rev-vdW-DF2 gives the reaction Al(CH3)2Cl* → Al(CH3)Cl* + CH3* on Al/Rh-terminated RhAl(110) precovered with 3.0 CH2CHCH2 per nm² (1.01 nm² cell) (remark: the barrier may be too high, as the path starts above the reactants' lowest state) a Al-C distance in the transition state (breaking bond) of 2.64 Å, a magnitude of the transition state's imaginary frequency (rigid slab) of 22 cm-1, a net Bader charge on the adsorbate in the transition state of 0.22 e and a zero-point correction to the forward barrier of 0.02 eV.
rev-vdW-DF2 predicts that the surface reaction AlH(CH₃)₂Cl* + Cu* → AlH(CH₃)Cl* + Cu(CH₃)* on θ-CuAl₂(101) with a mixed Al/Cu surface termination (remark: the saddle is only one stage's, and another may be higher; the barrier may be far too high, as the path may not begin at the reactant's lowest pose; DFT didn't follow the whole path) has a Al-C distance in the transition state (breaking bond) of 2.77 Å, a C-Cu distance in the transition state (forming bond) of 2.04 Å, a magnitude of the transition state's imaginary frequency (rigid slab) of 138 cm-1, a net Bader charge on the adsorbate in the transition state of -1.62 e and a zero-point correction to the forward barrier of 0.02 eV.
rev-vdW-DF2 predicts that the reaction Al(EtCp)(CH3)* → Al(CH3)* + (EtCp)* on Al-terminated NiAl(100) has a Al-C distance in the transition state (breaking bond) of 2.40 Å, a magnitude of the transition state's imaginary frequency (rigid slab) of 341 cm-1, a net Bader charge on the adsorbate in the transition state of -2.15 e and a zero-point correction to the forward barrier of -0.04 eV.
rev-vdW-DF2 gives Al(CH₃)₂BrCl* + ZrBr₃* → Zr(CH₃)Br₃* + Al(CH₃)BrCl* over Al-terminated ZrAl₃(110) in the D0_23 structure (remark: further bonds break past the saddle) a Al-C distance in the transition state (breaking bond) of 2.36 Å, a C-Zr distance in the transition state (forming bond) of 2.86 Å, a magnitude of the transition state's imaginary frequency (rigid slab) of 202 cm-1, a net Bader charge on the adsorbate in the transition state of -1.59 e and a zero-point correction to the forward barrier of -0.05 eV.